Calculated properties

Calculations on a C atom (bonded to 3 H and C; C-C 1.51 Å) of intact adsorbed Si(OEt)4 on bare Ru(0001) (coverage 0.99 per nm²) with r2SCAN on r2SCAN+rVV10 geometries yield a Bader atomic charge q(C) in the electronic ground state of 0.10 e.

With r2SCAN on r2SCAN+rVV10 geometries, we obtain for a C atom (bonded to 3 C, and to Ti of the surface) of intact adsorbed benzaldehyde on pristine TiN(100) (coverage 0.86 per nm²) a Bader atomic charge q(C) in the electronic ground state of -0.09 e, a Bader charge of C with the core hole (hole charge included) of -1.25 e and an adsorbate Bader electron gain in the core-hole state (overstates charge transfer) of 0.72.

Calculations on a surface C atom (bonded to 3 H, and to C of the adsorbate; 0.2 Å above the adsorbate-free surface's top heavy atom) beside reacted 2,2,6,6-tetramethyl-3,5-heptanedione (enol) (turned into C12H23O2 (with CH3 from the slab, on Si)) on amorphous SiO₂ with a surface Si-CH₃ density of 4.1 nm⁻² (coverage 0.34 per nm²) with r2SCAN on r2SCAN+rVV10 geometries (remark: one small patch, and a learned potential made the glass; other products may be lower) yield a Bader atomic charge q(C) in the electronic ground state of 0.00 e and a Bader charge of C with the core hole (hole charge included) of -1.08 e.

With r2SCAN on r2SCAN+rVV10 geometries, we obtain for a C atom (bonded to H, 2 C and Ru; one of 2 alike) of intact adsorbed RuCp2 on adsorbate-free Mo(110) (coverage 0.89 per nm²) (remark: partly dissociated, with a bond stretched by over 18%) a Bader atomic charge q(C) in the electronic ground state of -0.14 e, a Bader charge of C with the core hole (hole charge included) of -1.23 e and an adsorbate Bader electron gain in the core-hole state (overstates charge transfer) of 0.85.

Calculations on a C atom (bonded to 2 H, O and C; one of 4 alike) of intact adsorbed Si(OEt)4 on hydroxylated (-111) face of monoclinic-phase HfO₂ bearing 2.3 terminal and 2.3 bridging OH groups per square nanometer (coverage 0.76 per nm²) with r2SCAN on r2SCAN+rVV10 geometries yield a Bader atomic charge q(C) in the electronic ground state of 0.57 e, a Bader charge of C with the core hole (hole charge included) of -0.54 e, an adsorbate Bader electron gain in the core-hole state (overstates charge transfer) of 0.14 and a spread of initial-state C 1s binding-energy shifts over like sites (maximum minus minimum) of 0.31 eV.

With r2SCAN on r2SCAN+rVV10 geometries, we obtain for a C atom (in C8H24N4Ta; bonded to 3 H and N; C-N 1.46 Å) of reacted Ta(NMe2)5 (split into C8H24N4Ta (on W) and C2H6N (on W)) on adsorbate-free W(110) (coverage 0.88 per nm²) (remark: other products may be lower) a Bader atomic charge q(C) in the electronic ground state of 0.35 e, a Bader charge of C with the core hole (hole charge included) of -0.75 e and an adsorbate Bader electron gain in the core-hole state (overstates charge transfer) of 0.61.

Calculations on a C atom (in CO; bonded to O, and to 2 Si and Ti of the surface) of reacted CoCp(CO)2 (split into C5H5Co (on Si and Ti), CO (on Ti) and CO (on Si and Ti)) on bare C54-phase TiSi₂(001) (coverage 0.64 per nm²) with r2SCAN on r2SCAN+rVV10 geometries (remark: the thin slab distorts; the surface is metastable, as it has a lower form; other products may be lower) yield a Bader atomic charge q(C) in the electronic ground state of -0.70 e, a Bader charge of C with the core hole (hole charge included) of -1.10 e and an adsorbate Bader electron gain in the core-hole state (overstates charge transfer) of 0.97.

With r2SCAN on r2SCAN+rVV10 geometries, we obtain for a C atom (bonded to 2 H, N and C) of intact adsorbed BuNH2 on Si(100)-(2×1), with one Cl on each dimer atom (coverage 0.85 per nm²) a Bader atomic charge q(C) in the electronic ground state of 0.29 e, a Bader charge of C with the core hole (hole charge included) of -0.81 e and an adsorbate Bader electron gain in the core-hole state (overstates charge transfer) of 0.16.